Calculated properties

Crystal & Space group & Case & Method & Remark & Result \\
\hline
ordered Hf$_{0.5}$Zr$_{0.5}$O$_2$ & Pc & v$_{\mathrm{O}}$–H$_{\mathrm{i}}$ pair, 2Hf+1Zr-coordinated O site (mean 2.11 Å), net spin polarization 1 μB in the +2 charge state and 0 μB in the +1 charge state, +1 state taken in its metastable configuration & HSE06 & one charge is never the lowest (negative U); the pair isn't bound at some charges & (2+/+) charge transition level above the VBM 4.09 eV; (2+/+) charge transition level below the CBM 1.53 eV \\
a-In$_2$O$_3$ & - & In atom (bonded to 6 O at 2.10 to 2.49 Å), quenched sample no. 5, free of defects & r2SCAN with semicore states & such values missed their lab check, which had only other elements; a learned potential made the glass & indium-115 quadrupolar coupling C_Q -184 MHz \\
wurtzite InN & P63mc & vacancy on N's site, charge +1, no free-carrier scattering, 1e20 defects/cm³ & r2SCAN + T-matrix and Boltzmann transport & this method missed its lab check on dopants that give free carriers; the defect's scattering is probably a little low; a lower structure may have been missed; this charge state may not be the stable one & average inverse relaxation time for phonon-defect scattering at 0.5 THz 0.049 ns⁻¹; average inverse relaxation time for phonon-defect scattering at 1 THz 1.4 ns⁻¹; average inverse relaxation time for phonon-defect scattering at 1.5 THz 100 ns⁻¹; average inverse relaxation time for phonon-defect scattering at 2 THz 79 ns⁻¹; average inverse relaxation time for phonon-defect scattering at 3 THz 56 ns⁻¹; average inverse relaxation time for phonon-defect scattering at 4 THz 62 ns⁻¹ \\
(CH₃)₂NNH₂(ads) on NH-precovered Mo(110) with a NH areal density of 10.7 × 10^14 cm⁻² & - & surface cell area 1.12 nm² & rev-vdW-DF2 & - & q$_{ads}$ (Bader) -0.03 e; adsorption-induced work function change -0.17 eV; highest harmonic wavenumber of the adsorbate 3242 cm^-1 \\